Within harmonic transition-state theory on r2SCAN+rVV10//rev-vdW-DF2, the decomposition of HCOOH* to COOH* + H* on the (101̄5) surface of ruthenium precovered with ethylbenzene at 1.8 molecules per square nanometer (1.69 nm² cell, PhEt: ethylbenzene) (remark: the same calculation in rev-vdW-DF2 missed its lab check on clean surfaces' barriers; the saddle is mainly another motion than the bond's breaking) is found to have a log₁₀(k_−1/s⁻¹), reverse step, per site with θ = 1 for each reacting adsorbate, T = 300 °C of 4.6.